r²SCAN+rVV10 run on I-42d ZnSiAs2(110) on Cmce BaSiN2(010) finished: work of separation = 0.505 J/m², shortest distance across = 3.41 Å, interface dipole = 2.92 eV
r²SCAN+rVV10 with HSE06 band edges run on rhombohedral barium titanate (112̄0) with a scandium fluoride (110) overlayer finished: valence offset (film less substrate) = -3.20 eV, conduction offset (film less substrate) = 1.93 eV
r²SCAN+rVV10 run on Ba₂ZnAs₂ (010) covered by lead telluride (110) finished: work of separation = 0.626 J/m², shortest distance across = 2.78 Å, interface dipole = 1.43 eV
r²SCAN+rVV10 with HSE06 band edges run on molybdenum (110)/silicon disulfide (010) (remark: this method failed a lab check: a barrier's change between two metals on one substrate) finished: electron barrier = 1.50 eV, hole barrier = 2.37 eV
r²SCAN+rVV10 with HSE06 band edges run on barium tungstate (001) with a molybdenum diselenide (0001) overlayer finished: valence offset (film less substrate) = 2.68 eV, conduction offset (film less substrate) = -2.14 eV
r²SCAN run on HfTa₅Ni₆Al₆ (space group Cm) finished: volume = 14.0 Å³/atom
r²SCAN+rVV10 with HSE06 band edges run on Pm-3m KMgF3(100) on P42/mnm GeO2(100) finished: valence offset (film less substrate) = 0.218 eV, conduction offset (film less substrate) = 6.27 eV
r²SCAN+rVV10 run on P-3m1 MgI2(0001) on Fm-3m SrF2(111) finished: work of separation = 0.236 J/m², shortest distance across = 3.67 Å, interface dipole = -0.137 eV
r²SCAN run on Zr2Ti2Cu2O (space group I4/mmm) finished: mass that the first step takes up as Mg = 5.8 %
r²SCAN+rVV10 run on indium phosphide (100) covered by hexagonal copper aluminum oxide (101̄0) finished: shortest distance across = 1.67 Å
r²SCAN+rVV10 run on 4H silicon carbide (112̄0) covered by zirconium (101̄0) finished: shortest distance across = 2.16 Å, interface dipole = -0.847 eV
r²SCAN run on MnFe (space group Pmma) finished: volume = 13.4 Å³/atom
r²SCAN+rVV10 with HSE06 band edges run on germanium (110) with a lead chlorofluoride (001) overlayer, fit 2 finished: valence offset (film less substrate) = -3.40 eV, conduction offset (film less substrate) = 0.211 eV
r²SCAN+rVV10 run on zinc selenide (111)A covered by osmium (0001) finished: shortest distance across = 2.40 Å, interface dipole = 0.0573 eV
r²SCAN+rVV10 run on Pm-3m HoRh(100) on F-43m AlSb(110) finished: shortest distance across = 2.38 Å, interface dipole = -0.431 eV
r²SCAN with HSE06's edges run on HfRuRh₂In₂ (space group P4mm), partner: GaN(10-10), face: (0 0 1) finished: Schottky barrier for electrons against GaN(10−10) by r2SCAN with HSE06's edges = 1.44 eV, Schottky barrier for holes against GaN(10−10) by r2SCAN with HSE06's edges = 1.76 eV
r²SCAN+rVV10 run on Pm-3m MgAg(110) on Fm-3m CdF2(110), fit 2 (remark: this method failed a lab check: work of separation) finished: work of separation = 1.77 J/m²
r²SCAN+rVV10 run on sodium bromide (100) covered by iron rhodium (100) (remark: this method failed a lab check: work of separation) finished: work of separation = 0.725 J/m²
r²SCAN with hybrid band edges run on Y₀.₆Si₀.₄O₁.₇ on gallium nitride (remark: a learned potential made the glass; this method failed a lab check: barrier for electrons) finished: electron barrier = 2.42 eV
r²SCAN+rVV10 with HSE06 band edges run on copper zinc germanium selenide (101) with a copper gallium diselenide (101) overlayer finished: valence offset (film less substrate) = -0.283 eV, conduction offset (film less substrate) = 0.286 eV
HSE06 + SOC run on interface of Ga₀.₈₁₂₅In₀.₁₈₇₅P with Ge₀.₉₀₆₂₅Si₀.₀₉₃₇₅, (110) orientation, at the in-plane lattice constant of In₀.₁₂₅Ga₀.₈₇₅P (remark: this method failed a lab check: barrier for electrons) finished: electron barrier from the first layer into the second = -0.465 eV
r²SCAN+rVV10 with HSE06 band edges run on TaNi₂ (001)/boron arsenide (100) (remark: this method failed a lab check: a barrier's change between two metals on one substrate) finished: electron barrier = 1.25 eV, hole barrier = 0.503 eV
r²SCAN+rVV10 with HSE06 band edges run on lanthanum gallate (100) with a potassium magnesium fluoride (110) overlayer finished: valence offset (film less substrate) = -3.08 eV, conduction offset (film less substrate) = 1.22 eV
r²SCAN+rVV10 run on tin dioxide (100) covered by calcium zirconate (001) finished: work of separation = 2.15 J/m², shortest distance across = 2.04 Å, interface dipole = -2.52 eV
r²SCAN run on V₄Ga₂C (space group Fd3̄m) finished: calculated band gap = 0.00 eV
r²SCAN+rVV10 run on V₃Ge (100) covered by platinum (111), fit 2 finished: work of separation = 5.18 J/m², shortest distance across = 2.38 Å, contact potential = 2.10 eV
r²SCAN+rVV10 with HSE06 band edges run on SrNiF₆ (101̄0) with a silica (110) (I4̄2d) overlayer finished: valence offset (film less substrate) = 0.953 eV, conduction offset (film less substrate) = 4.94 eV
r²SCAN+rVV10 with HSE06 band edges run on vanadium nitride (100)/yttrium platinum antimonide (100) (remark: this method failed a lab check: a barrier's change between two metals on one substrate) finished: electron barrier = 0.764 eV, hole barrier = -0.122 eV
r²SCAN+rVV10 with HSE06 band edges run on BaPd (010)/sodium fluoride (100) (remark: this method failed a lab check: a barrier's change between two metals on one substrate) finished: electron barrier = 1.57 eV, hole barrier = 7.27 eV
r²SCAN+rVV10 run on magnesium oxide (100) covered by hafnium carbide (100) finished: shortest distance across = 2.39 Å, interface dipole = 1.00 eV
r²SCAN+rVV10 with HSE06 band edges run on KErS₂ (101̄4) with a NaInSe₂ (101̄4) overlayer (remark: 4f levels left out) finished: valence offset (film less substrate) = 0.678 eV, conduction offset (film less substrate) = -0.740 eV
HSE06 + SOC run on interface of Ga₀.₄₃₇₅In₀.₅₆₂₅As with Al₀.₅₆₂₅Ga₀.₄₃₇₅As₀.₄₃₇₅Sb₀.₅₆₂₅, (001) orientation, at the in-plane lattice constant of InP finished: electron barrier from the first layer into the second = 1.06 eV, hole barrier from the first layer into the second = -0.208 eV, calculated first layer's gap = 0.601 eV, calculated second layer's gap = 1.45 eV